DFT results

| Crystal | Symmetry | System | Method | Remark | Defect formation enthalpy ΔHf [eV] |
|---|---|---|---|---|---|
| In4GaAs4Sb | Cm | neutral As vacancy (site 1 of 4), 30-atom cell, from the pure elements | SevenNet-l3i5+D3(BJ) (machine-learned potential) | - | 1.7 |
| Al₃Cu₃Ir₂ | P3m1, no. 156 | neutral missing Ir atom (VIr) (next to 4 Al and 7 Cu), 32-atom cell, from the pure elements | vdW-DF | doubtful: it includes the strain energy of another functional's geometry | 0.8 |
| Mg₅Ni₃O₈ | R3̄m, no. 166 | neutral antisite Ni on the Mg sublattice (NiMg) (site 1 of 3), 32-atom cell, from the pure elements | PBEsol | doubtful: two programs disagree under PBEsol | 4.5 |
| In₃Y | C2/m, no. 12 | neutral antisite In on the Y sublattice (InY) (site 2 of 2), 36-atom cell, In-rich | HSE06 | doubtful: it includes the strain energy of another functional's geometry | 0.6 |